* clean Ir(111), surface Ir atom (bonded to H and 9 Ir, and to Si of the adsorbate; 0.1 Å above the adsorbate-free surface's top heavy atom; one of 3 alike) beside reacted SiH3(NEt2) (split into C4H10NSi (on Ir) and 3 × H (on Ir)), coverage 0.98 per nm²: r2SCAN+rVV10 (remark: other products may be lower) Ir-H bond distance 1.79 Å, shortest Ir–Ir bond length 2.71 Å, Ir-Ir bond length (max) 2.83 Å, Ir–Si bond length to the adsorbate 2.29 Å